DFT results

We ran r²SCAN on Mn₂CoB₂ (space group P4/mbm) and found that its magnetic moment is 1.39 μB per atom.
When Cl at an interstitial site in Re₂RhPt₈ (space group C2/m) is calculated with r²SCAN, the binding energy of one added Cl atom is -5.67 eV, the volume that one added Cl atom takes up is 23.0 Å³ and the change of the cell's net moment with one Cl atom added is 0.00 μB.
When Co4Ga3Ge (space group R3) is calculated with r²SCAN, the magnetic moment is 0.40 μB per atom.
We ran r²SCAN on YAg₃Te₃ (space group R3̄) and found that its calculated band gap is 1.41 eV.